Simulation summary

Formula; Space group; Case; Functional; Density of states within about 0.4 eV of the Fermi energy [states/eV per atom]
TiPtCoCu; P21/m; -; HSE12s; 0.291
4Hb-tantalum disulphide; -; Rh-on-Ta substitution (Rh_{Ta}) (site 1 of 2), site fraction 1/12; DFT-LDA; 0.500